{"compound": "4H-SiC", "space_group": "P6_3mc, no. 186", "system": "Ge dopant on a Si site adjacent to a C-site vacancy, 4H polytype, charge -1, spin 1/2, on the hexagonal site of C and the hexagonal site of Si, about C1 symmetry, nucleus: C with 4 Si at 1.88 to 1.91 Å, 1.91 Å from the atom with the most spin", "method": "PBEsol on HSE06 geometries", "¹³C Fermi contact term a [MHz]": 42.7, "¹³C anisotropic hyperfine parameter b (A∥ = a + 2b) [MHz]": 4.39, "atomic spin population (Voronoi partitioning) [electrons]": 0.057}